Simulation summary

Compound & System & Theory & Remark & in-plane stress along the 6.97 Å cell edge in the bulk crystal at the same strain (tensile positive) [GPa] & yy component of the bulk stress tensor at equal strain (x along the 6.97 Å cell vector, z along the film normal, positive for tension) [GPa] & abs(σ$_{xy}$) of the bulk at equal strain (x ∥ 6.97 Å cell edge, xy = film plane) [GPa] \\
\hline
unsupported (111) nanosheet comprising 5 cationic layers of c-ZrO$_{2}$ (Fm-3m) & at -3% biaxial strain, bare, held to its symmetry & r2SCAN+rVV10 & not checked against measurements & -10.34 & -10.36 & 0.03 \\